DFT (r2SCAN) predicts that La₂Au₄InSi₃ [P4̄m2] has an average La Bader charge of 1.64 e, an average Au Bader charge of -1.11 e, an average In Bader charge of 0.48 e and an average Si Bader charge of 0.22 e.
DFT (r2SCAN) predicts that Ti₂Zn₅Sn [Pbam] has an enthalpy of formation of -0.25 eV atom⁻¹.
r²SCAN+rVV10 gives C₂₄H₂₈N₄O₁₄ [P1] a distance to the convex hull of 219 meV/atom, an atomisation energy per atom of 4.87 eV atom⁻¹ and a density ρ of 1.65 g/cm3.
DFT (r2SCAN) predicts that MgRh4ZnAl2 [P4/mmm] has an average Mg Bader charge of 1.61 e, an average Rh Bader charge of -1.49 e, an average Zn Bader charge of 0.46 e and an average Al Bader charge of 1.94 e.
DFT (r2SCAN) predicts that EuRu₄P₁₂ [Im3̄] has a logarithmic derivative of the magnetic moment with respect to volume of 0.10 and an inverse volume compressibility of 170 GPa.
DFT (r2SCAN) gives La2Pt9Zn [Cmmm] a 5d-projected local density of states at the Fermi level per eV per lanthanum atom of 0.24, a 4f-projected local density of states at the Fermi level per eV per lanthanum atom of 0.050, a 5d-projected local density of states at the Fermi level per eV per platinum atom of 0.37 and a 3d-projected local density of states at the Fermi level per eV per zinc atom of 0.010.
DFT (r2SCAN) gives Sc2Mn3Ni [P63/mmc] a free-carrier plasma frequency of 2.47 eV, a v_F,rms of 2.12 ×10⁵ m/s, a ρλ of 18.4 ×10⁻¹⁶ Ω m², a minimum plasma frequency of 2.41 eV, a ħω_p (max) of 2.59 eV and a ρ × λ (best axis) of 16.4 ×10⁻¹⁶ Ω m².
r²SCAN+rVV10 gives C₁₄H₁₄O₃P₂S [P1̄] an enthalpy of formation of -0.28 eV atom⁻¹.
hybrid DFT (HSE06) gives MnCrVS₄ [Cm] a calculated E_g^dir of 0.53 eV.
DFT (r2SCAN) gives BaAu6Si2 [P4/mmm] a dip position in the reflection spectrum of 620 nm and a reflectivity at the dip of 43 %.
DFT (r2SCAN) predicts that Pd₂CuGe [Cmcm] has an unscreened Drude plasma energy of 5.52 eV, a minimum Drude plasma frequency over polarization directions of 5.37 eV, a position of the lowest plasmon resonance of 14.75 eV, a plasmonic quality factor −ε_1/ε_2 at 633 nm of 0.22, a percentage of solar radiation absorbed by an opaque slab of 37 % and a luminous transmittance T_lum for a 10 nm thin film of 29 %.
r²SCAN+rVV10 shifted to the HSE06 gap gives RbKSe₅ [Cm] a refractive index n (λ → ∞) of 2.92, an optical permittivity ε_opt of 8.51, a n(589 nm) of 3.88, a static electronic birefringence of 0.551, a birefringence value (Δn) at λ = 589 nm of 1.135 and a direct absorption onset at α = 1 μm⁻¹ of 1.83 eV.